Simulation summary

According to harmonic transition-state theory on RPBE//rev-vdW-DF2, the conversion of adsorbed N(CH$_3$)$_2$ and adsorbed NH$_3$ into adsorbed HN(CH$_3$)$_2$ and adsorbed NH$_2$ on N/Ti-terminated TiN(100) (remark: a lower minimum lies just before the saddle) has a log10 of the forward rate constant in s⁻¹ (200 °C, per site at unit coverages) of 10.9, a log10 of the forward rate constant in s⁻¹ (300 °C, per site at unit coverages) of 11.2 and a log10 of the forward rate constant in s⁻¹ (400 °C, per site at unit coverages) of 11.5.

At the r2SCAN meta-GGA level, Li and Ga co-doped wurtzite ZnO (4.17% and 4.17% of cation sites, respectively) (stress-free, one quasi-random Zn44Li2Ga2O48 cell, single domain) (remark: not checked against measurements) shows a piezoelectric constant e33 of 1.25 C/m², a piezoelectric constant e31 of -0.63 C/m², a piezoelectric constant e15 of -0.48 C/m² and a piezoelectric constant e31,f of a clamped film of -1.25 C/m².

At the RPBE//rev-vdW-DF2 level, CH3N(C)CHCH2 adsorbed on Al/Co-terminated CoAl(110) (remark: the same calculation in rev-vdW-DF2 missed its lab check) shows a formation energy (against CH4(g), NH3(g) and H2(g)) of 5.23 eV.

According to r2SCAN meta-GGA, a substitutional carbon impurity next to the hydrogen interstitial in diamond cubic Si (Fd$\bar{3}$m) (charge +1, C3v symmetry, local vibrational mode: the 3rd highest of 4, 2-fold degenerate) has a share of the mode's kinetic energy (on the defect's C) of 0.65, a share of the mode's kinetic energy (on the defect's H) of 0.09, a share of the mode's kinetic energy (on a Si 1.99 Å from the defect's C, the highest in share of 3 such) of 0.08, a share of the mode's kinetic energy (on a Si 1.99 Å from the defect's C, the 2nd highest in share of 3 such) of 0.08 and a share of the mode's kinetic energy (on a Si 1.99 Å from the defect's C, the 3rd highest in share of 3 such) of 0.08.